a-HfO2 slab with 6.7 surface OH per nm², reaction [C4H10O3P]H* + HfCl4 → [C4H10O3P]HfCl3* + HCl at a full inhibitor layer of butylphosphonic acid (bound by BuPO3H2 + OH* → PC4H10O3* + H2O; 3.3 per nm²), lateral cell area 1.19 nm², under 10 Pa of gas by transition-state theory on HSE06-D3(BJ)//r2SCAN+rVV10 (remark: not checked against measurements; an unconfirmed saddle; one patch of a glass that a learned potential made; with estimated vibrations) => Arrhenius activation energy of the reaction from the adsorbed state at 250 °C 0.53 eV, log10 of the first-order rate constant for reaction of the adsorbed species, in s⁻¹, at 250 °C 8.0, base-10 logarithm of the reverse rate coefficient in s⁻¹ at 250 °C 11.3, log10 of the reaction probability at 250 °C 0.0
a-Al2O3 slab with 7.2 surface OH per nm², reaction OctPO3H2 → C8H18O3P* + H* (by O-H scission; OctPO3H2 = octylphosphonic acid), lateral cell area 2.22 nm², under 10 Pa of gas by transition-state theory on ωB97M-V//r2SCAN+rVV10 (remark: r2SCAN+rVV10 missed its lab check on sticking probabilities; includes a surface proton's move; one patch of a glass that a learned potential made; other bonds change too; the slab has a lower form) => Arrhenius activation energy of the reaction from the adsorbed state at 250 °C 0.63 eV, log10 of the first-order rate constant for reaction of the adsorbed species, in s⁻¹, at 250 °C 6.9, log10 of the site-normalized forward reaction rate in s⁻¹ at 250 °C, treating the reaction as irreversible 4.2
pristine W(110), reaction CoCp2 → C10H9Co* + H* (by C-H scission; CoCp2 = bis(cyclopentadienyl)cobalt), lateral cell area 1.13 nm², under 10 Pa of gas by transition-state theory on r2SCAN+rVV10 (remark: this method missed its lab check on sticking probabilities; the adsorbed molecule has a nearly broken bond) => Arrhenius activation energy of the reaction from the adsorbed state at 250 °C 0.43 eV, log10 of the prefactor of the reaction from the adsorbed state in s⁻¹ at 250 °C 13.4, log10 of the first-order rate constant for reaction of the adsorbed species, in s⁻¹, at 250 °C 9.2
clean (100) surface of TiN, reaction [C6H13S]* + Ru(tmm)(CO)3 → [C6H13S]Ru(tmm)(CO)2* + CO (Ru(tmm)(CO)3 = tricarbonyl(trimethylenemethane)ruthenium) at a full inhibitor layer of hexanethiol (bound by HexSH → C6H13S* + ½ H2; 5.6 per nm²), lateral cell area 1.78 nm², under 10 Pa of gas by transition-state theory on optB88-vdW//r2SCAN+rVV10 (remark: not checked against measurements; from a constrained structure, not a true saddle; its electronic state is in doubt; with estimated vibrations) => Arrhenius activation energy of the reaction from the adsorbed state at 250 °C 6.80 eV, log10 of the first-order rate constant for reaction of the adsorbed species, in s⁻¹, at 250 °C -54.2
a-SiO2 slab with 4.1 surface OH per nm², reaction C3H9Si* + H2 → C3H10Si + H* at a full inhibitor layer of hexamethyldisilazane (bound by SiMe3(NHSiMe3) + H* → SiC3H9* + SiC3H11N; 2.8 per nm²), lateral cell area 1.45 nm², under 10 Pa of gas by transition-state theory on ωB97M-V//r2SCAN+rVV10 (remark: r2SCAN+rVV10 missed its lab check on layers' densities and losses; one patch of a glass that a learned potential made; the slab has a lower form) => Arrhenius activation energy of the reaction from the adsorbed state at 250 °C 2.60 eV, log10 of the first-order rate constant for reaction of the adsorbed species, in s⁻¹, at 250 °C -15.9, base-10 logarithm of the reverse rate coefficient in s⁻¹ at 250 °C -4.2, base-10 logarithm of the product desorption rate constant in s⁻¹ at 250 °C 12.8, log10 of the reaction probability at 250 °C -27.6
pristine Cu(111), reaction RuO4 → RuO3* + O* at a full inhibitor layer of (dimethylamino)dimethyl(octyl)silane (bound by SiMe2(nOct)(NMe2) → SiC12H28N* + ½ H2; 1.3 per nm²), lateral cell area 1.48 nm², under 10 Pa of gas by transition-state theory on rev-vdW-DF2//r2SCAN+rVV10 (remark: not checked against measurements; with estimated vibrations) => Arrhenius activation energy of the reaction from the adsorbed state at 250 °C 0.90 eV, log10 of the first-order rate constant for reaction of the adsorbed species, in s⁻¹, at 250 °C 4.5, base-10 logarithm of the reverse rate coefficient in s⁻¹ at 250 °C 12.0, log10 of the site-normalized forward reaction rate in s⁻¹ at 250 °C, treating the reaction as irreversible 4.0
hydroxylated monoclinic ZrO2(-111) with 4.5 bridging OH nm⁻², reaction O-H* + Zr(NMe2)4 → O-Zr(NMe2)3* + HNMe2 (Zr(NMe2)4 = tetrakis(dimethylamido)zirconium), lateral cell area 1.33 nm², under 10 Pa of gas by transition-state theory on rev-vdW-DF2//r2SCAN+rVV10 (remark: this method missed its lab check on sticking probabilities; a lower path may exist; includes a rearrangement of the surface) => Arrhenius activation energy of the reaction from the adsorbed state at 250 °C 0.37 eV, log10 of the first-order rate constant for reaction of the adsorbed species, in s⁻¹, at 250 °C 9.8
amorphous Ta2O5 with 4.7 OH per nm², reaction O-H* + Hf(NMe2)4 → O-Hf(NMe2)3* + HNMe2 (Hf(NMe2)4 = tetrakis(dimethylamido)hafnium) at a full inhibitor layer of aniline (bound by aniline + OH* → C6H6N* + H2O; 3.9 per nm²), less one molecule per cell,, 1.27 nm² cell, gas at 10 Pa by transition-state theory on r2SCAN+rVV10 (remark: not checked against measurements; from a constrained structure, not a true saddle; one patch of a glass that a learned potential made; the slab has a lower form; the top may be a constrained point on the way into the layer; with estimated vibrations) => Arrhenius activation energy of the reaction from the adsorbed state at 250 °C 0.25 eV, log10 of the prefactor of the reaction from the adsorbed state in s⁻¹ at 250 °C 8.5, log10 of the first-order rate constant for reaction of the adsorbed species, in s⁻¹, at 250 °C 6.1, base-10 logarithm of the reverse rate coefficient in s⁻¹ at 250 °C 1.8, log10 of the reaction probability at 250 °C -6.5